Simulation summary

hexagonal ZrO in P6̄2m (under 10 GPa) was studied in WC, where its density of states N(E) averaged over approximately EF ± 0.2 eV equals 0.044 states/eV per atom.
epsilon-Cu₃Sn in Pmmn (sheared by +2.4% between the [100] and [010] axes) was studied in MS-B86bl, where its density of states N(E) averaged over approximately EF ± 0.2 eV equals 0.266 states/eV per atom.
Ba2Pd6GaAs in R-3m (-0.5% uniaxial strain along [0001]) was studied in DFT (r2SCAN) (remark: doubtful: the average over energy may be far from the value at the Fermi level itself, and can even change the other way), where its density of states N(E) averaged over approximately EF ± 0.2 eV equals 0.287 states/eV per atom.
cubic Co₇Sn in Fm3̄m was studied in DFT-LDA, where its density of states N(E) averaged over approximately EF ± 0.2 eV equals 1.383 states/eV per atom, its electron spin polarization in an energy window around EF equals -48.33 %, its largest on-site spin moment equals 1.522 μ_B, its magnetocrystalline anisotropy energy (MAE, easy axis positive) equals 0.000 meV per atom, its magnetocrystalline anisotropy energy density (positive for an easy axis) equals 0.000 MJ/m³ and its orbital moment m_orb of the most strongly magnetic element equals 0.074 μ_B.
Within DFT (r2SCAN), YGaSnSi in P4/mmm (on the lattice of YGaSiGe) is found to have a density of states N(E) averaged over approximately EF ± 0.2 eV of 0.409 states/eV per atom.
monoclinic Co₂Al₃Ni₃ in Pm (same cell size and shape as Co₂Pd₃Ni₃) was studied in DFT (PBEsol), where its density of states N(E) averaged over approximately EF ± 0.2 eV equals 0.950 states/eV per atom, its electron spin polarization in an energy window around EF equals -42.19 % and its largest on-site spin moment equals 1.008 μ_B.
cubic Ni₃In in Pm3̄m was studied in DFT-LDA, where its density of states N(E) averaged over approximately EF ± 0.2 eV equals 1.400 states/eV per atom, its ⟨vF⟩ equals 1.966 10⁵ m/s, its largest on-site spin moment equals 0.000 μ_B and its electron spin polarization in an energy window around EF equals -29.96 %.
tetragonal AsSeO in I4/mmm was studied in DFT (PBEsol), where its density of states N(E) averaged over approximately EF ± 0.2 eV equals 0.120 states/eV per atom.